Calculated properties

| compound | space group | method | result |
|---|---|---|---|
| BaSrF4 | I41/amd | r²SCAN | Ba RMS displacement per axis at 298 K 0.087 Å; Sr RMS displacement per axis at 298 K 0.087 Å; F RMS displacement per axis at 298 K 0.108 Å |
| Cr2F5 (chromium(II,III) fluoride) | C2/c | r²SCAN+U | Cr RMS displacement per axis at 0 K 0.042 Å; F RMS displacement per axis at 0 K 0.066 Å |